Simulation summary

Calculations on a substitutional Zr impurity at the Ga site in zinc blende gallium monoarsenide (charge 0, spin 1/2, about D2 symmetry, nucleus: As with 4 Ga at 2.44 to 2.45 Å, 6.22 Å from the atom with the most spin, mean of 4 alike) with DD-PBE0 on HSE06 geometries yield a quadrupole coupling eQVzz/h of ⁷⁵As of -5.57 MHz and a net spin on the atom (in its Voronoi cell) of 0.004 electrons. Calculations on an ordered monolayer of the thiol C11H24OS (R-SH → RS* + H*, R = 11-hydroxyundecyl, H* on a surface anion) on clean wz-ZnO(10-10) surface (2.98 molecules per nm², 1 per cell) with BEEF-vdW on rev-vdW-DF2 geometries (remark: this kind of calculation missed its lab check; such changes were mostly too negative) yield a change in work function on coating (the step in the vacuum level, with no band bending) of -1.64 eV. Calculations on the Ge–Sn complex (Ge_{Si}–Sn_{Si}) in low quartz (silicon(IV) oxide) (net spin 1 μB at charge -1 and 0 μB at charge -2) with HSE (remark: the same atoms are lower as another defect; such values missed their lab check) yield an emission width at 0 K (hole capture at charge -2) of 0.62 eV. With HISS, we obtain for interstitial C in monoclinic ZrO2 (P21/c) (net spin 0 μB at charge +4 and 1 μB at charge +3, in a metastable form at charge +4) (remark: one charge is never the lowest (negative U)) a mass-weighted displacement ΔQ between the charge states (+4/+3) of 2.60 amu^½ Å and a largest displacement of an atom between the charge states (+4/+3) of 0.38 Å.